Calculated properties

CaO₆P₂Rb₂ (space group R-3m) by r2SCAN meta-GGA -> constant-volume specific heat (Cv, 298 K) 0.547 J g⁻¹ K⁻¹